Computed values

DFT (r2SCAN) run on Ag8Ir(BC4N4)7(CN)4 (space group P1) finished: net magnetization = 0.00 μB per atom
hybrid DFT (HSE06) run on Mg3TeSe2 (space group Cc) finished: net magnetization = 0.00 μB per atom
DFT (r2SCAN) run on SrIr4Ga2Ge4 (space group I-42m) finished: net magnetization = 0.00 μB per atom
r2SCAN+rVV10 run on Ag16PdIn15Te24Se8 (space group P1) finished: net magnetization = 0.00 μB per atom
hybrid DFT (HSE06) run on La2Zr2O7 (space group Cmc21) finished: net magnetization = 0.00 μB per atom
r2SCAN+U run on BaCaV2O7 (space group Pnma) finished: net magnetization = 0.00 μB per atom
hybrid DFT (HSE06) run on As16S17 (space group P2) finished: net magnetization = 0.00 μB per atom
DFT (r2SCAN) run on NaAuIn2 (space group Cmcm) finished: net magnetization = 0.00 μB per atom
DFT (r2SCAN) run on Zr6FeBi2 (space group P-62m) finished: net magnetization = 0.00 μB per atom
DFT (r2SCAN) run on Li3Cu3Al2 (space group R3m) finished: net magnetization = 0.00 μB per atom
r2SCAN+rVV10 run on CsGaP (space group C2/m) finished: net magnetization = 0.00 μB per atom
DFT (r2SCAN) run on koutekite (Cu5As2) finished: net magnetization = 0.00 μB per atom
DFT (r2SCAN) run on SrAg5 (space group P6/mmm) finished: net magnetization = 0.00 μB per atom
HSE06+D3 run on matlockite-type SrBrF finished: net magnetization = 0.00 μB per atom
DFT (r2SCAN) run on KAuTl (space group Pnma) finished: net magnetization = 0.00 μB per atom
DFT (r2SCAN) run on YNi4P2 (space group P42/mnm) finished: net magnetization = 0.00 μB per atom
DFT (r2SCAN) run on La12Ni23Rh36Be (space group P-6m2) finished: net magnetization = 0.00 μB per atom
DFT (r2SCAN) run on NaBO2 (space group R-3c) finished: net magnetization = 0.00 μB per atom
r2SCAN+rVV10 run on Cs2HgNiCl6 (space group I4/mmm) finished: net magnetization = 0.00 μB per atom
DFT (r2SCAN) run on Li2PbGeS4 (space group I-42m) finished: net magnetization = 0.00 μB per atom
DFT (r2SCAN) run on La17FeSn6O36 (space group P1) (remark: the magnetic order is undecided) finished: net magnetization = 0.08 μB per atom
DFT (r2SCAN) run on NaCeMo2O8 (space group I-4) (remark: the magnetic order is undecided) finished: net magnetization = 0.08 μB per atom
r2SCAN0 run on Bi8CuAl7(BO3)16 (space group P1) (remark: the magnetic order is undecided) finished: net magnetization = 0.03 μB per atom
DFT (r2SCAN) run on Sm2Mo3O12 (space group C2/c) (remark: 4f moments left out) finished: net magnetization = 0.00 μB per atom